Simulation summary

PbZn$_{4}$Se$_{5}$ (I4/mmm) by GAM -> N(E) within ~0.2 eV of E$_{F}$ 0.145 states/eV per atom
ordered GaSe$_{0.5}$S$_{0.5}$ (Cm) by HSE06+D3 -> theoretical band gap 2.07 eV
Hf$_{4}$Ni$_{3}$ (P6/mmm) by GGA-PBEsol -> lowest zone-center optical phonon frequency (negative if imaginary) 80.24 cm⁻¹
GaAl4As4Sb (Imm2), -0.75% biaxial strain in the (001) plane by r²SCAN -> average electron effective mass 0.20 m_e
InAl2Sb3 (Imm2), +1.5% shear strain between [010] and [100] by r²SCAN -> lowest zone-center optical phonon frequency (negative if imaginary) 52.60 cm⁻¹
Cd2BiSbO6 (R-3), on the lattice of Zn2BiSbO6 by GGA-PBEsol -> theoretical E$_{g}$^dir 2.178 eV
Fe$_{3}$Si$_{4}$ (C2/m), antiferromagnetic order between adjacent (010) planes by LDA (remark: doubtful: it includes the strain energy of another functional's geometry) -> energy difference E − E(FM start) 1.38 meV per Fe atom
ordered Ga$_{0.2}$Al$_{0.8}$P$_{0.8}$As$_{0.2}$ (R3m), under +3.6% shear between [0001] and [11$\bar{2}$0] by r²SCAN -> E$_{onset}$ (α = 10 μm⁻¹) 3.451 eV, reflectance at 589 nm 26.66 %, n at 589 nm 3.135, extinction coefficient at 589 nm 0.001, n at 193 nm 1.629, extinction coefficient at 193 nm 3.001
hexagonal C40 TiSi$_{2}$ by GGA-PBEsol -> ΔE$_{f}$ -0.65 eV atom⁻¹ [expt.: TiSi2 (orthorhombic, Fddd): formation enthalpy = -42.9 kcal/mol]
rhombohedral BiAlO3 (R3c), +2% biaxial strain in the (10-10) plane by GGA-PBEsol (remark: doubtful) -> hole conductivity effective mass (directional harmonic mean) 2.020 m_e
TaCo (R-3m) by EAM (force field) (remark: doubtful: it relaxed to a cell whose proportions differ from the given one's by over 8%) -> Voigt–Reuss–Hill shear modulus 51.75 GPa, Young's modulus E in the Hill approximation 142.4 GPa, Poisson's ratio (Hill) 0.376, longitudinal acoustic velocity (polycrystalline average) 4.279 km s⁻¹, polycrystalline transverse sound velocity 1.905 km s⁻¹, θ$_{D}$^el 265.8 K
C$_{6}$H$_{6}$N$_{4}$O$_{2}$ (P$\bar{1}$), -3% isotropic strain within the (001) plane by r²SCAN -> theoretical E$_{g}$^dir 2.754 eV
IrSb (F-43m) by r2SCAN+SOC -> ΔE$_{f}$ 0.19 eV atom⁻¹
HgPb$_{4}$S$_{5}$ (R$\bar{3}$m) by GGA-PBEsol -> ΔE$_{f}$ -0.44 eV atom⁻¹
TaRh5 (Cmmm) by r²SCAN -> ΔE$_{f}$ -0.42 eV atom⁻¹
Nb2Ru5 (R-3m) by GAM -> N(E) within ~0.2 eV of E$_{F}$ 1.317 states/eV per atom